[r²SCAN] Al₃As₂Sb (space group I4̄m2, tetragonal) (remark: without LO-TO splitting): highest Γ-point phonon frequency = 374 cm^-1